Q: What does HSE06 without dispersion (on r2SCAN+D4's structures) give for H$_{2}$BPO$_{5}$ (space group P1, triclinic) (scheme: MBD, parts: layers)?
A: The HSE06 exfoliation energy without dispersion correction is 32.4 meV/Å^2.

Q: What does HSE06 without dispersion (on r2SCAN+D4's structures) give for chalcostibite copper antimony disulfide (scheme: MBD-FI, parts: layers)?
A: The HSE06 exfoliation energy without dispersion correction is 24.5 meV/Å^2.

Task: estimate the HSE06 without dispersion (on r2SCAN+U+rVV10's structures) result for HgCo$_{3}$Si$_{4}$O$_{11}$Cl$_{2}$ (space group Cm, monoclinic) (scheme: MBD-FI, parts: layers).
Answer: HSE06 exfoliation energy without dispersion correction -3.5 meV/Å^2

Task: estimate the the tool for HSE06 with many-body dispersion result for GeNF (space group P-3m1, trigonal) (scheme: MBD-FI, parts: layers).
Answer: HSE06 exfoliation energy without dispersion correction -0.6 meV/Å^2

Task: estimate the HSE06 without dispersion (on r2SCAN+rVV10's structures) result for LiBiO$_{2}$(OH)$_{2}$ (space group C2/m, monoclinic) (scheme: MBD-FI, parts: layers).
Answer: HSE06 exfoliation energy without dispersion correction 28.3 meV/Å^2

Task: estimate the HSE06 without dispersion (on r2SCAN+rVV10's structures) result for Tl$_{2}$NbSe$_{2}$ (space group R3m, rhombohedral) (scheme: MBD-FI, parts: layers).
Answer: HSE06 exfoliation energy without dispersion correction -0.7 meV/Å^2

Task: estimate the HSE06 without dispersion (on r2SCAN+rVV10's structures) result for orthorhombic palladium disulfide (scheme: MBD-FI, parts: layers).
Answer: HSE06 exfoliation energy without dispersion correction -2.3 meV/Å^2